At the PBEsol level, indium impurity at the CSL Σ5 (210)[001] symmetric tilt boundary in fcc copper (one impurity atom per 0.86 nm²) (remark: the same calculation in r2SCAN missed its lab check) shows a minimum segregation energy over all sites, relative to a substitutional site in bulk Cu (negative if bound) of -0.85 eV.

At the HSE06-D3(BJ)//r2SCAN+rVV10 level, (ethylcyclopentadienyl)(pyrrolyl)ruthenium adsorbed on a full inhibitor layer of bis(dimethylamino)dimethylsilane (bound by SiMe2(NMe2)2 + H* → SiC4H12N* + C2H7N; 2.1 per nm²) on amorphous SiO2 with 4.1 OH per nm² (1.45 nm² cell) (remark: not checked against measurements; one patch of a glass that a learned potential made; the slab has a lower form) shows a molecular E$_{ads}$, negative for exothermic adsorption of -0.73 eV.

According to RPBE//rev-vdW-DF2, TiF3 adsorbed on Al-terminated γ-TiAl(110) (remark: the same calculation in rev-vdW-DF2 missed its lab check on binding energies; may include the slab's own magnetism) has an adsorption Gibbs free energy ΔG$_{ads}$(T, p) at T = 200 °C and p = 10 Pa, harmonic approximation of -0.41 eV, an adsorption Gibbs free energy ΔG$_{ads}$(T, p) at T = 300 °C and p = 10 Pa, harmonic approximation of -0.13 eV and an adsorption Gibbs free energy ΔG$_{ads}$(T, p) at T = 400 °C and p = 10 Pa, harmonic approximation of 0.15 eV.

According to PBEsol + Landauer transport, the (21-31) twin boundary in WC-type WC (remark: the same calculation in r2SCAN missed its lab check on pure metals' clean boundaries) has an AR of 9.66 fΩ m², an average reflection probability R of 74.7 % and a Landauer conductance per unit area of 0.07730 ×10¹⁵ S/m².

At the HSE06 on r2SCAN geometries level, an O atom (bonded to 1 Ga and 2 Zn; 3.78 Å from the defect) at interstitial H (charge -1; as H on metal; nearest metals Zn at 1.7 Å, Zn at 1.9 Å, Zn at 2.1 Å, Ga at 2.7 Å and Zn at 2.7 Å) in low-density amorphous InGaZnO$_{4}$ (5.53 g/cm³) (remark: such values missed their lab check; a learned potential made the glass; usually not the lowest form at this charge; the sign means little, as η is near 1) shows a C_Q(¹⁷O) of -4.36 MHz.

At the scalar-relativistic PBE0 level, a single gas-phase pair of neutral Ar and Zn atoms (lowest-energy state found, zero impact parameter, as a function of c.m. collision energy) (remark: not checked against measurements) shows a turning-point distance for a collision energy of 1000 eV of 0.507 Å and a turning-point distance for a collision energy of 3000 eV of 0.3368 Å.

At the r2SCAN level, an O atom (bonded to 3 In; 3.72 Å from the defect) at interstitial H (charge -1; as H on metal; nearest metals In at 1.8 Å, In at 1.8 Å, In at 3.2 Å, In at 3.3 Å and In at 3.5 Å) in non-crystalline In–Ga–Zn oxide with [In]:[Ga]:[Zn] = 10:1:1 (remark: such values missed their lab check; a learned potential made the glass; usually not the lowest form at this charge; includes a lasting rearrangement of the glass) shows a C_Q(¹⁷O) of 5.43 MHz and an electric-field-gradient (EFG) asymmetry η of 0.43.

At the HSE06 on r2SCAN geometries level, a Zn atom (bonded to 5 O; to 4 O without the defect; 3.07 Å from the defect) at an O vacancy (charge +2; the missing O was bonded to 2 In and 2 Zn; nearest metals Zn at 2.3 Å, In at 2.5 Å, In at 2.7 Å, Zn at 3.1 Å and Zn at 3.2 Å) in amorphous InZnO_x (In/Zn = 1/1) (remark: such values missed their lab check; a learned potential made the glass) shows a ⁶⁷Zn quadrupolar coupling constant C_Q of 13.4 MHz.

At the DD-RSH-CAM level, $\mathrm{F_{i}}$ in γ-InSe (remark: a lower state may be missing; this method missed its lab check) shows a q$_{max}$ (stable charge states) of 0.00 e and a q$_{min}$ (lowest stable charge state) of -1 e.

According to transition-state theory with Eckart tunneling on CCSD(T)//ωB97X-D3(BJ), the oxidative addition Rh(CH$_{2}$CHCH$_{2}$)(CO)$_{2}$(g) + H$_{2}$(g) → RhH$_{2}$(CH$_{2}$CHCH$_{2}$)(CO)$_{2}$(g) (remark: the same calculation in ωB97M-V missed its lab check on rates; may be far slower at low pressure; its basis overbinds saddles with such heavy atoms, so the barrier is probably too low) has a log₁₀ of the second-order rate constant (cm³ molecule⁻¹ s⁻¹) in the infinite-pressure limit at 100 °C of -18.3, a log₁₀ of the second-order rate constant (cm³ molecule⁻¹ s⁻¹) in the infinite-pressure limit at 200 °C of -17.0, a log₁₀ of the second-order rate constant (cm³ molecule⁻¹ s⁻¹) in the infinite-pressure limit at 300 °C of -16.1 and a log₁₀ of the second-order rate constant (cm³ molecule⁻¹ s⁻¹) in the infinite-pressure limit at 400 °C of -15.5.

According to rev-vdW-DF2//r2SCAN+rVV10, the reaction GeH3CH3(g) → GeH2CH3* + H* (dissociative adsorption) at the two atoms of one dimer (bare Si and bare Si) on otherwise Cl-saturated Si(001)(2×1) (A = 2.36 nm² per surface cell) (remark: r2SCAN+rVV10 missed its lab check on barriers) has an activation energy from the adsorbed state of 0.29 eV, a transition-state energy relative to the separated reactants of -0.50 eV and a reverse barrier of 1.93 eV.

According to scalar-relativistic ωB97M-V, a single gas-phase pair of neutral Xe and Bi atoms (zero of energy at infinitely separated atoms, lowest electronic state obtained) (remark: not checked against measurements) has an interaction energy at a separation of 0.9 Å of 629.7 eV, an interaction energy at a separation of 1 Å of 405.0 eV and an interaction energy at a separation of 1.1 Å of 265.7 eV.

According to r2SCAN+rVV10, a 2-atom Ru cluster on bare MgO(100) (unreacted with the surface) (remark: this method missed its lab check) has an energy of the heaped or upright form less the flat-lying form of 1.05 eV.

At the HSE06 (partly with r2SCAN force constants) + T-matrix and Boltzmann transport level, $\mathrm{Rh_{Si}}$ in 3C-SiC (charge state +1, free-carrier scattering neglected, defect concentration 1 × 10²⁰ cm⁻³) (remark: the same calculation in r2SCAN missed its lab check on dopants that give free carriers; the defect's scattering is probably a little low; may not be converged in the phonon mesh; from a small supercell, whose images affect the defect strongly) shows a κ$_{L}$ reduction at room temperature of 59 % and a thermal resistivity increment ΔW (300 K) of 2.7 m K/kW.

At the optB88-vdW//rev-vdW-DF2 level, MoOCl$_{4}$ on NH-precovered Mo(110) (5.3 NH/nm²) (in-plane cell area 1.12 nm²) (remark: the same calculation in rev-vdW-DF2 missed its lab check on clean surfaces; the layer rearranges into a higher form than its reference, and a lower one may exist; a pose with a barely broken bond is lower; an adsorbed state may be short-lived; it may split as it lands) shows an adsorption energy ΔE$_{ads}$ (exothermic negative) of -5.62 eV and a change in adsorption energy relative to the clean surface (positive = weaker binding) of 0.37 eV.

At the r2SCAN level, an O atom (bonded to 1 Ga and 2 Zn; 3.14 Å from the defect) at interstitial H (charge +1; as a hydroxyl; nearest metals Ga at 2.4 Å, Zn at 2.5 Å, Zn at 2.5 Å, Zn at 2.6 Å and Zn at 2.8 Å) in amorphous GaZnO_x (Ga/Zn = 1/2) (remark: such values missed their lab check; a learned potential made the glass; includes a lasting rearrangement of the glass) shows a C_Q(¹⁷O) of 4.68 MHz and an electric-field-gradient (EFG) asymmetry η of 0.66.

At the r2SCAN+rVV10 level, the AlCl3/H-diamond(111) adsorption system (one H per top C atom) (molecularly adsorbed at 1.14 per nm²) shows a net Bader charge of the adsorbate of -0.03 e and a VL shift upon adsorption of 0.55 eV.

At the binary-encounter-Bethe (BEB) theory on Hartree-Fock orbitals with an ωB97M-V threshold level, gaseous RuO2Br (name: bromodioxoruthenium) (remark: not checked against measurements; Hartree-Fock's electronic state may differ from DFT's) shows a ⟨σ$_{ion}$ v⟩ for Maxwellian electrons at kT_e = 2 eV of 2e-16 m³/s, a ⟨σ$_{ion}$ v⟩ for Maxwellian electrons at kT_e = 3 eV of 1.8e-15 m³/s, a ⟨σ$_{ion}$ v⟩ for Maxwellian electrons at kT_e = 5 eV of 1.2e-14 m³/s and a ⟨σ$_{ion}$ v⟩ for Maxwellian electrons at kT_e = 10 eV of 6.5e-14 m³/s.

According to r2SCAN+rVV10, the 180° domain wall on the (10$\bar{1}$0) plane in wurtzite Al$_{0.574}$Zn$_{0.213}$Ti$_{0.213}$N (IDB* boundary (zigzag), random-alloy model with 216 sites, one configuration only) (remark: not checked against measurements; the path didn't fully converge) has a mean ΔE$_{DW}$,mig (flat wall, single step) of 327 mJ/m².

At the r2SCAN-D4/SMD//B3LYP-D4 level, the aqueous cleavage of the Si-O bond of Si(CH2Cl)(OH)2-OSiH3 (a cluster model of a low-k film or a silane's monolayer) by water (microsolvated by 3 additional waters, in pure water, associative channel) (remark: this method missed its lab check) shows a ΔG(separated reactants → reactant complex) at 25 °C of 5.6 kJ mol⁻¹, a Gibbs free energy at 25 °C of adduct intermediate Int1 referenced to the infinitely separated reactants of 76.7 kJ mol⁻¹, a G(INT2, adduct) − G(separated reactants) at 25 °C of 71.7 kJ mol⁻¹ and a free energy of the product complex with respect to the isolated reactants at 25 °C of 19.5 kJ mol⁻¹.

According to scalar-relativistic r2SCAN, an isolated pair of neutral F and S atoms (lowest electronic state found) has a HOMO eigenvalue at an interatomic distance of 0.1 Å of -2.76 eV, a HOMO eigenvalue at an interatomic distance of 0.125 Å of -2.91 eV, a HOMO eigenvalue at an interatomic distance of 0.15 Å of -3.16 eV, a HOMO eigenvalue at an interatomic distance of 0.2 Å of -3.68 eV, a HOMO eigenvalue at an interatomic distance of 0.25 Å of -4.03 eV and a HOMO eigenvalue at an interatomic distance of 0.3 Å of -4.19 eV.

According to HSE06 ΔSCF, a Zr atom (bonded to 7 O at 2.04 to 2.33 Å; 6.4 Å into the orthorhombic Hf0.5Zr0.5O2 from the interface) in a stack of orthorhombic Hf0.5Zr0.5O2(100) on amorphous Al2O3 (remark: atoms' shifts narrowly missed their lab check; one small model of the interface; the alloy is an ordered stand-in) has a Zr 3d binding energy shift with respect to the average peak position within the orthorhombic Hf$_{0.5}$Zr$_{0.5}$O$_{2}$ of 0.03 eV.

According to optB86b-vdW, a parallel bilayer of H-WTe2 on H-MoTe2 in AbA AbA stacking (sites labeled bottom to top, uppercase for anions and lowercase for cations, strained to the same lattice parameter) (remark: not checked against measurements; sensitive to the choice of valence shells) has a total energy relative to the AbA BcB configuration of 87.87 meV per unit cell and an interlayer distance between facing atomic planes of 4.174 Å.

According to binary-encounter-Bethe (BEB) theory on Hartree-Fock orbitals with an ωB97M-V threshold, gaseous PtO (name: platinum monoxide) (remark: not checked against measurements; Hartree-Fock's electronic state may differ from DFT's) has a maximum total electron-impact ionization cross section of 7.37 Å² and an electron energy at the peak of the ionisation cross section of 81 eV.